Computed values

* gaseous Ir(CO)3(NO), name: tricarbonyl(nitrosyl)iridium: ωB97M-V//ωB97X-D3(BJ) Ir 5d contribution to the orbital from which the electron is removed in vertical ionisation 34 %, O 2p contribution to the orbital from which the electron is removed in vertical ionisation 26 %, N 2p contribution to the orbital from which the electron is removed in vertical ionisation 12 %, C 2s contribution to the orbital from which the electron is removed in vertical ionisation 11 %, C 2p contribution to the orbital from which the electron is removed in vertical ionisation 11 %, hole-orbital weight outside the occupied free-atom shells (vertical ionization) 5 %
* gaseous IrClBr, name: bromochloroiridium: ωB97M-V//ωB97X-D3(BJ) Ir 5d contribution to the orbital from which the electron is removed in vertical ionisation 53 %, Ir 6s contribution to the orbital from which the electron is removed in vertical ionisation 40 %, Cl 3p contribution to the orbital from which the electron is removed in vertical ionisation 4 %, RMS radius of the orbital vacated by vertical ionization 1.4 Å
* gaseous IrH(PF3)3, name: hydridotris(trifluorophosphine)iridium: ωB97M-V//ωB97X-D3(BJ) Ir 5d contribution to the orbital from which the electron is removed in vertical ionisation 79 %, Ir 6s contribution to the orbital from which the electron is removed in vertical ionisation 14 %, RMS radius of the orbital vacated by vertical ionization 1.3 Å
* gaseous IrCp(PH3), name: (cyclopentadienyl)(phosphine)iridium: ωB97M-V//ωB97X-D3(BJ) Ir 5d contribution to the orbital from which the electron is removed in vertical ionisation 36 %, C 2p contribution to the orbital from which the electron is removed in vertical ionisation 30 %, Ir 6s contribution to the orbital from which the electron is removed in vertical ionisation 22 %, hole-orbital weight outside the occupied free-atom shells (vertical ionization) 5 %, RMS radius of the orbital vacated by vertical ionization 1.9 Å
* gaseous IrF3, name: iridium trifluoride: ωB97M-V//ωB97X-D3(BJ) Ir 5d contribution to the orbital from which the electron is removed in vertical ionisation 78 %, F 2p contribution to the orbital from which the electron is removed in vertical ionisation 15 %, Ir 6s contribution to the orbital from which the electron is removed in vertical ionisation 6 %, RMS radius of the orbital vacated by vertical ionization 1.2 Å
* gaseous Ir(cod), name: (1,5-cyclooctadiene)iridium: ωB97M-V//ωB97X-D3(BJ) Ir 5d contribution to the orbital from which the electron is removed in vertical ionisation 55 %, C 2p contribution to the orbital from which the electron is removed in vertical ionisation 34 %, hole-orbital weight outside the occupied free-atom shells (vertical ionization) 7 %, RMS radius of the orbital vacated by vertical ionization 1.7 Å
* gaseous Ir(SiH3)(CO)4, name: tetracarbonyl(silyl)iridium: ωB97M-V//ωB97X-D3(BJ) Ir 5d contribution to the orbital from which the electron is removed in vertical ionisation 47 %, C 2p contribution to the orbital from which the electron is removed in vertical ionisation 19 %, O 2p contribution to the orbital from which the electron is removed in vertical ionisation 15 %, C 2s contribution to the orbital from which the electron is removed in vertical ionisation 12 %, hole-orbital weight outside the occupied free-atom shells (vertical ionization) 5 %, RMS radius of the orbital vacated by vertical ionization 1.8 Å